{"formula": "KBiO2", "sg": "R-3m", "xc": "MACE-MPA-0 (machine-learned potential)", "modulus of rigidity (Hill average) [GPa]": 34.23, "modulus of elasticity (Hill average) [GPa]": 87.73, "c11 [GPa]": 128.0, "c12 [GPa]": 45.39, "c13 [GPa]": 37.99, "c33 [GPa]": 106.8}
{"formula": "Bi4NO4I", "sg": "C2/m, monoclinic", "xc": "PBEsol", "mean distance between the nitrogen site and the 4 closest atoms [Å]": 2.517}
{"formula": "Al4P3As", "sg": "Amm2", "xc": "r2SCAN", "min. optical phonon freq. at Γ (imag. as negative) [cm^-1]": 93.17}
{"formula": "Lu2GeSiO7", "sg": "Pm, monoclinic", "xc": "PBE", "remark": "doubtful", "hole conductivity effective mass (directional harmonic mean) [mₑ]": 4.342}